According to r2SCAN+D3(BJ), Ti substituting for Sn in A15 Nb3Sn in Pm-3n (1 in 8) has a ΔE_sub of 0.49 eV.
According to r2SCAN, the (100) surface of Au4GaSnSb2 in I4/mmm (14.0 Å film) has a surface energy of 0.45 J m⁻².
At the PBEsol level, Co2PtNi3 in C2/m shows a D(E) averaged from about 0.4 eV below to about 0.4 eV above EF of 1.230 states/eV per atom, a spin polarization near the Fermi level of -61.70 % and a largest atomic spin magnetic moment of 1.849 μB.
At the HSE06 level, Zr2Co2Cu in P4/mbm shows a D(E) averaged from about 0.2 eV below to about 0.2 eV above EF of 0.711 states/eV per atom.